First-principles data

Cd7Te6I2 [P-4m2] by r2SCAN+rVV10 -> mean electron effective mass 0.14 m_e